Computed values

crystal  space group  case  theory  remark  result
BaY2O4 (barium yttrium oxide)  Fd-3m  -  DFT (r2SCAN)  -  nearest neighbours (Y–O) 2.30 Å; nearest neighbours (Ba–O) 2.51 Å
rutile TiO2  -  (F_O + Mg_Ti) complex  hybrid DFT (HSE06)  sensitive to the host's soft mode; the host may rearrange around F_O–Mg_Ti(+1)  metastable transition level above valence band (+1/0) 0.61 eV; metastable transition level below conduction band (+1/0) 2.77 eV